HSE06 on r2SCAN geometries gives an O atom (bonded to 2 In and 2 Zn; 3.12 Å from the defect) at interstitial H (charge -1; as a hydroxyl; nearest metals Zn at 2.5 Å, Ga at 2.7 Å, In at 2.9 Å, Ga at 3.3 Å and Ga at 3.6 Å) in a-InGaZnO4 at a low density of 5.24 g/cm³ (remark: such values missed their lab check; a learned potential made the glass; metals trap two of the electrons, and in HSE06 such forms are almost never as stable as charge +1; includes a lasting rearrangement of the glass) a ¹⁷O quadrupolar coupling constant C_Q of 2.24 MHz.